Computed values

We ran r2SCAN on a Ga atom (bonded to 5 O; 3.92 Å from the defect) (the higher in coupling of 2 such) at interstitial H (charge -1; as H on metal; nearest metals Ga at 1.7 Å, Zn at 1.9 Å, Ga at 2.4 Å, Ga at 2.6 Å and Ga at 3.2 Å) in amorphous InGaZnO4 quenched at 3 K/ps (remark: such values missed their lab check; a learned potential made the glass; usually not the lowest form at this charge) and found that its quadrupole coupling C_Q of ⁷¹Ga is 7.6 MHz and its field-gradient asymmetry η is 0.73.
We ran r2SCAN on a Ga atom (bonded to 4 O; to 5 O without the defect; 3.69 Å from the defect) at an O vacancy (charge +2; the missing O was bonded to 3 Ga; nearest metals Ga at 2.4 Å, Ga at 2.4 Å, Ga at 3.0 Å, Ga at 3.2 Å and Ga at 3.5 Å) in amorphous-phase Ga2O3 (remark: such values missed their lab check; a learned potential made the glass; includes a lasting rearrangement of the glass) and found that its quadrupole coupling C_Q of ⁷¹Ga is -20.7 MHz and its field-gradient asymmetry η is 0.89.